The (011) surface of Fe2Al3Si3 (P21/c) (ending in Si over Si and Fe3Al4Si) was studied in r²SCAN, where its displacement of surface silicon atoms away from the middle of the slab equals -0.12 Å.
The (001) surface of KBaPO4 (Pnma) (ending in Ba over 2 O) was studied in r²SCAN, where its displacement of surface barium atoms away from the middle of the slab equals -0.20 Å.
Within r²SCAN, the (001) facet of ScPtSi (Pnma) (Sc termination above PtSi) is found to have a displacement of surface scandium atoms away from the middle of the slab of -0.27 Å.
Within r²SCAN+U, the (10-11) facet of PbNiF6 (R-3) (a half-occupied layer of Ni termination above F) is found to have a displacement of surface nickel atoms away from the middle of the slab of -1.94 Å.
Within r²SCAN+rVV10, the (011) facet of K3GaTe3 (P21/c) (Te termination above K and Ga) is found to have a displacement of surface tellurium atoms away from the middle of the slab of 0.12 Å.
Within r²SCAN, the (100) facet of Sc5Ge4 (Pnma) (2 Sc termination above Ge) is found to have a displacement of surface scandium atoms away from the middle of the slab of -0.46 Å.
Within r²SCAN, the (101) facet of LiBeP (P4/nmm) (Li termination above Be) is found to have a displacement of surface lithium atoms away from the middle of the slab of -0.28 Å.
The (101) facet of Ti(AsO4)F (C2/c) (0.5 F (out of TiAsF) termination above O, O, TiAsF0.5 (out of TiAsF) and O) was studied in r²SCAN, where its displacement of surface fluorine atoms away from the middle of the slab equals -0.09 Å.
The (01-12) facet of CaMg2Ag2Sn2 (R-3m) (a half-occupied layer of Ca termination above Ag) was studied in r²SCAN, where its displacement of surface calcium atoms away from the middle of the slab equals -0.62 Å.
Within r²SCAN+rVV10, the (100) surface of orthorhombic CsPbBr3 (Pnma) (ending in Br over Cs) is found to have a displacement of surface bromine atoms away from the middle of the slab of -0.02 Å.
Within r²SCAN, the (0001) facet of BaCuP (P63/mmc) (a half-occupied layer of Ba termination above CuP) is found to have a displacement of surface barium atoms away from the middle of the slab of -0.36 Å.
The (100) facet of PZT 75/25 (Pb4Zr3TiO12) (I4mm) (a half-occupied layer of Pb4O4 termination above Zr3TiO8) was studied in r²SCAN, where its displacement of surface lead atoms away from the middle of the slab equals -0.04 Å and its displacement of surface oxygen atoms away from the middle of the slab equals -0.10 Å.